Ti2Co8Zn3InGa2 [I4/mmm] (in the Ti2Rh8Zn3InGa2 lattice) was studied in PBEsol, where its N(E) within ~0.4 eV of EF equals 0.738 states/eV per atom.
Ir2CoPt [P4mm] (++−− spin pattern) was studied in rVV10, where its N(E) within ~0.4 eV of EF equals 1.352 states/eV per atom and its largest local magnetic moment (spin contribution) equals 1.448 μ_B.
Within PBEsol, Ag3Au3In2 [C2] (+2% biaxial strain in the (001) plane) (remark: doubtful) is found to have a N(E) within ~0.4 eV of EF of 0.312 states/eV per atom and a strain-induced change in total energy of 3.774 meV/atom.
Pd2SeS3 [P21] (-0.8% biaxial strain in the (001) plane) was studied in rVV10, where its N(E) within ~0.4 eV of EF equals 0.190 states/eV per atom, its strain-induced change in total energy equals 0.877 meV/atom and its average in-plane stress (σxx + σyy)/2 (tensile > 0) equals -0.940 GPa.